With hybrid DFT (HSE06), we obtain for tetragonal Cd2OTe in No. 122 a magnetization M of 0.00 μB per atom. With r2SCAN+rVV10, we obtain for orthorhombic Al2Ba3N4 in No. 52 an elastic shear modulus of 36 GPa and a tensile modulus of 95 GPa. Calculations on rhombohedral Ba2MnO6Ru in No. 166 with DFT (r2SCAN) yield a volume of 13.4 Å³/atom. With r2SCAN+rVV10, we obtain for tetragonal AlCuHg2S4 in No. 82 a heat of formation of -0.59 eV atom⁻¹. With r2SCAN+rVV10, we obtain for trigonal AsCl2Er2 in No. 164 (remark: 4f moments left out) a magnetization M of 0.00 μB per atom. With DFT (r2SCAN), we obtain for TiGeSe in P4/nmm a mass per unit volume of 6.47 g/cm3, an energy relative to competing phases of 52 meV/atom, an E_coh per atom of 4.55 eV atom⁻¹ and a Fermi-level density of states of 0.24 per eV per atom. With HSE06 with spin-orbit coupling where it matters, averaged at 300 K, over all directions, we obtain for CuZn2InSe4 in I-42m an avg. mh* at the HSE06 level of 0.71 m0. With DFT (r2SCAN), we obtain for triclinic NbO32Zr15 in No. 1 a bulk modulus B0 of 199 GPa. With DFT (r2SCAN), we obtain for a neutral Th vacancy in Th3Pd2Si4 in C2/m (Th-rich) a formation energy E_f of 4.53 eV. Calculations on rhombohedral Li2Pb2S3 in No. 166 with hybrid DFT (HSE06) yield a computed band-gap energy of 1.74 eV. With r2SCAN+rVV10, we obtain for the (20-21) surface of SrIn2P2 in P63/mmc (remark: may be polar) an E_surf of 0.94 J/m^2. With DFT (r2SCAN), we obtain for aluminate sodalite Al6O16Sr4W in No. 217 a heat of formation of -3.21 eV atom⁻¹. With DFT (r2SCAN), we obtain for cubic GeNi27Si26 in No. 221 a mass per unit volume of 6.66 g/cm3, an E_coh per atom of 4.87 eV atom⁻¹ and a Fermi-level density of states of 0.211 per eV per atom. Calculations on TlPd2Se3 in P-3m1 with r2SCAN+rVV10 yield a mass per unit volume of 8.04 g/cm3, an energy relative to competing phases of -49 meV/atom and an E_coh per atom of 3.67 eV atom⁻¹. Calculations on orthorhombic Na2O4Pd3 in No. 71 with hybrid DFT (HSE06) yield a computed band-gap energy of 2.00 eV. With DFT (r2SCAN), we obtain for Ag2PdF5 in C2/c an elastic shear modulus of 15 GPa and a tensile modulus of 41 GPa.